{"formula": "gas-phase dissociative ionization e⁻ + Pt(MeCp)HMe2 → Pt(MeCp)HMe + CH3⁺ + 2 e⁻", "xc": "r2SCAN-D4//ωB97X-D3(BJ)", "remark": "not checked against measurements", "thermochemical threshold energy at 0 K [eV]": 12.30}
{"formula": "a-SiO₂ with 4.1 F atoms/nm²", "case": "etch step (*O)SiF3 + NF3(g) → *ONF2 + SiF4(g) (NF3 breaking the last Si-O back bond; once the site has reacted with 1 HF), at the Si that starts bonded to F at 1.56, F at 1.57, F at 1.57 and O at 1.61 Å, whose 1.61 Å bond breaks, 1.45 nm² cell", "xc": "r2SCAN+rVV10", "remark": "one patch of a glass that a learned potential made; one site of one small amorphous model; the surface is metastable, as it has a lower form", "change in the cell's outward dipole (at the transition state, from the surface before the step) [e Å]": 0.26, "change in the cell's outward dipole (after the step, with any gaseous product gone, from the surface before the step) [e Å]": -0.08}
{"formula": "corundum-type Ga₂O₃", "case": "iridium atom occupying a gallium lattice site, in the growth that favours it most, with chemical potentials relative to the elements of 0 eV for Ir and -3.04 eV for Ga", "xc": "r2SCAN with HSE06 band edges", "remark": "not converged with the cell's size; an unsure finite-size correction; not checked against measurements", "formation energy with Fermi level at valence band top (charge +4) [eV]": -4.08}
{"formula": "amorphous 1:2:1 indium-gallium-zinc oxide", "case": "nearest metal to an H on metal at interstitial H (charge -1)", "xc": "r2SCAN ΔSCF", "remark": "not checked against measurements; a learned potential made the glass; without the cell's charged background, about 0.2 eV higher per unit of positive charge; some sites include a lasting rearrangement of the glass; most sites probably have a lower form", "core-level In 3d binding-energy shift (relative to its element's mean in the defect-free film, mean over 4 sites where that is In) [eV]": 0.04, "core-level In 3d binding-energy shift (relative to its element's mean in the defect-free film, lowest of 4 sites where that is In) [eV]": -0.26, "core-level In 3d binding-energy shift (relative to its element's mean in the defect-free film, highest of 4 sites where that is In) [eV]": 0.40}
{"formula": "amorphous In-Ga-O with In:Ga = 1:5", "case": "O atom (bonded to 3 Ga; 3.23 Å from the defect) at an O vacancy holding one H (charge +1; as H on metal; the missing O was bonded to 1 In and 2 Ga; nearest metals Ga at 1.7 Å, In at 2.2 Å, Ga at 2.8 Å, Ga at 3.0 Å and Ga at 3.3 Å)", "xc": "r²SCAN", "remark": "not checked against measurements; a learned potential made the glass; includes a lasting rearrangement of the glass; without the cell's charged background, about 0.2 eV higher per unit of positive charge; with the core hole its sign may differ", "initial-state O 1s binding-energy shift (relative to its element's mean in the defect-free film) [eV]": -0.27, "initial-state O 1s binding-energy shift (relative to the same atom without the defect) [eV]": -0.15}
{"formula": "amorphous 1:1:2 indium-gallium-zinc oxide", "case": "In atom (with a share of the trapped electrons; neighbours O at 2.22, 2.26 and 2.29 Å; H at 2.09 Å; nearest metal Zn at 2.74 Å; 2.09 Å from the defect) at an O vacancy holding one H (charge -1; as H on metal; the missing O was bonded to 1 In, 1 Ga and 1 Zn; nearest metals Ga at 1.7 Å, In at 2.2 Å, Zn at 2.4 Å, Zn at 3.1 Å and Zn at 3.2 Å)", "xc": "LAK on r2SCAN geometries", "remark": "such values missed their lab check, which had only other elements; a learned potential made the glass; it may ionize in a larger cell; metals trap two of the electrons, and in HSE06 such forms are almost never as stable as charge +1; the sign means little, as η is near 1", "quadrupole coupling C_Q of ¹¹⁵In [MHz]": -220, "field-gradient asymmetry η": 0.84}
{"formula": "amorphous Hf2Si2O5N2", "case": "reaction Si-N + HCl → Si-Cl + H-N of one molecule with one Si-N bond, at one 1.7 Å bond picked for a low transition state, with the attacked Si bonded to 3 O and 1 N, and the leaving N to 2 Si and 2 Hf at angles of 88°, 121° and 142° to the bond", "xc": "r2SCAN+rVV10", "remark": "a learned potential made the glass", "zero-point correction to the energy of the molecule beside the bond before it reacts (relative to the free gas and the empty glass) [eV]": 0.05}
{"formula": "monolayer GaSe-type AlSe on a polar α-In₂Se₃-type Ga₂Se₃ monolayer", "case": "1×1 on 1×1 cells, the polar layer strained to fit, the polar layer's dipole away from GaSe-type AlSe, which lies on its sixfold side", "xc": "r2SCAN+rVV10", "remark": "not checked against measurements", "interlayer binding energy [meV/Å²]": 15.53, "interlayer spacing between the facing atomic planes [Å]": 3.290, "electrostatic potential step (vacuum above minus below) [V]": -1.211, "electron transfer from the polar layer to GaSe-type AlSe [×10¹² cm⁻²]": -2.21}